Computed values

When a Ge atom (bonded to 1 F at 1.75 Å and 3 Ge at 2.40 to 2.44 Å; bonded to the added F; 1.1 Å into the Ge from the interface) at a Ge dangling bond (backed by three Ge) with added F (charge 0; 0.7 Å into the Ge from the interface) in a stack of nitrided Ge(001)/GeO₂ stack is calculated with r2SCAN ΔSCF on HSE06 geometries (remark: atoms' shifts narrowly missed their lab check; one small model of the interface), the Ge 2p core-level shift relative to the same atom in the defect-free structure is 0.63 eV.

When the (Sc_Zr + Ge_Zr) complex in m-ZrO₂ (charge -1, atom: Ge with 6 O at 1.86 to 2.23 Å, part of the defect) is calculated with r2SCAN ΔSCF (remark: such values missed their lab check), the ΔE_B(Ge 2p) relative to Ge_Zr (q = 0) is -0.15 eV, the initial-state contribution to the Ge 2p core-level shift relative to substitutional Ge on the Zr site in charge state 0 is -0.16 eV and the final-state contribution to the Ge 2p core-level shift relative to Ge on the Zr site in charge state 0 is 0.01 eV.

When a Ge atom (bonded to 3 Si at 2.40 to 2.49 Å; 2.1 Å from the defect's centre; 7.8 Å into the Si0.5Ge0.5 from the other interface) at a Si vacancy (charge -1; spin moment 1 μB; 7.7 Å into the Si0.5Ge0.5 from the interface) in a stack of Si₀.₅Ge₀.₅ grown pseudomorphically on Si(001) is calculated with PBEsol ΔSCF on HSE06 geometries (remark: atoms' shifts narrowly missed their lab check; one small model of the interface; the mean of any spin-split line), the Ge 2p core-level shift relative to the same atom in the defect-free structure is -0.74 eV.

When a Ge atom (bonded to 3 Si at 2.40 to 2.55 Å; 2.0 Å from the defect's centre; 7.3 Å into the Si0.75Ge0.25 from the interface) at a Ge vacancy (charge 0; 6.3 Å into the Si0.75Ge0.25 from the interface) in a stack of SiO2 on Si0.75Ge0.25(001) strained to Si is calculated with HSE06 ΔSCF (remark: atoms' shifts narrowly missed their lab check; one small model of the interface; the alloy is an ordered stand-in; not converged with the cell's size), the Ge 2p XPS chemical shift relative to the average binding energy inside defect-free Si₀.₇₅Ge₀.₂₅ is -0.19 eV.

When a Ge atom (bonded to 1 F at 1.78 Å and 3 Ge at 2.45 to 2.46 Å; bonded to the added F; 0.7 Å into the Ge from the interface) at a Ge dangling bond (backed by three Ge) with added F (charge 0; 0.1 Å into the amorphous HfO2 from the interface) in a stack of HfO₂/Ge(001) interface is calculated with r2SCAN ΔSCF on HSE06 geometries (remark: atoms' shifts narrowly missed their lab check; one small model of the interface; includes a wider rearrangement of the stack; atoms move off their sites), the Ge 2p core-level shift relative to the same atom in the defect-free structure is 0.35 eV.

We ran PBEsol ΔSCF on r2SCAN geometries on Ge on Al's site next to Ge on Al's site in wurtzite AlN in P63mc (charge 0, atom: Ge with 3 N at 2.00 to 2.01 Å, part of the defect) (remark: such values missed their lab check) and found that its ΔE_B(Ge 2p) relative to Ge_Al (q = +1) is -2.07 eV.